Simulation summary

* lanthanum titanium aluminum oxide La₃TiAl₂O₉ (space group P3̄m1): GGA-PBEsol electronic density of states near the Fermi level (within about 0.4 eV) 0.338 states/eV per atom, DOS spin polarization near EF 44.41 %, maximum local spin moment 0.511 Bohr magnetons
* aluminum gallium tin sulfide AlGa₃Sn₄S₄ (space group Pm), at 3 GPa: r2SCAN+rVV10 (remark: doubtful: the cells may differ in a second way, such as a distortion that only some of them made, so their differences needn't come from the stated change) electronic density of states near the Fermi level (within about 0.4 eV) 0.269 states/eV per atom